Formula, Symmetry, Case, Functional, Calculated bandgap energy [eV], measured
TiAg₄, I4/m, "(1 0 0) facet, 12.8 Å slab", HSEsol, 0.00, -
Ti₄BiN₂S, P6̄m2, "(112̄0) facet, 4.8 Å slab", HSE12, 0.00, -
MgAgSn, F4̄3m, -, HSE06, 0.00, -
ScNb₂Si₂, P4/mbm, "(1 0 0) facet, 10.3 Å slab", r2SCAN+D3(BJ)-ATM, 0.00, -
Cs₂N₃Br, P4/mbm, "(1 0 0) facet, 9.4 Å slab", HSE06, 4.78, -
GaAs, P4₂/mnm, -, HLE17, 0.58, GaAs (phase not stated): band gap = 1.43 eV (E0 gap)
RhTeS₂, R3̄m, "(112̄0) facet, 8.8 Å slab", r2SCAN+D3(BJ)-ATM+SOC, 0.00, -
In3Au2Sb2P3, Cm, -, PBEsol, 0.00, -
YScIn₂N₄, P2₁/m, "(0 1 0) facet, 6.6 Å slab", HISS, 1.63, -
Ti2Cr2Al7Ga5, I-42m, -, r²SCAN, 0.00, -
Ni₃AgSn₂Sb, Cm, "(0 1 0) facet, 8.2 Å slab", HSE06, 0.00, -
ordered Sn₀.₂Ge₀.₈S₀.₂Se₀.₈, Cm, -, TASK, 0.37, -
CeRuSn, C2/m, "(0 0 1) facet, 19.2 Å slab", HSE06, 0.00, -
YPt2Cu, I4/mmm, "(100) surface, 8.2 Å film", HSE03, 0.00, -
CuTeSe, P2₁3, "(1 1 0) facet, 8.9 Å slab", HSE06, 0.00, "bulk CuTeSe (phase not stated): band gap = 0 eV (a metal, no gap)"
K2AuAgO4, Amm2, "(010) surface, 6.4 Å film", HSEsol, 1.53, -
La₄Ag₂As₄SO, Cm, -, BEEF-vdW, 0.32, -
MgV₅Ru₆, Immm, "(0 0 1) facet, 6.3 Å slab", PBEsol, 0.00, -
ordered Ga₀.₅Al₀.₅Bi, R3m, "(112̄0) facet, 4.5 Å slab", HSE06, 1.38, -
YO, R-3m, -, LDA, 0.00, -
BaPdS₂, Cmcm, "(1 1 0) facet, 5.7 Å slab", HSEsol, 1.71, -
FeBi₂F₈, C2/m, "(0 0 1) facet, 8.8 Å slab", r²SCAN, 1.03, -
Co₃AgCu₃, R3m, "(112̄0) facet, 5.1 Å slab", LDA, 0.00, -
BaIr₂, P4₃32, "(0 0 1) facet, 5.0 Å slab", PBEsol, 0.00, -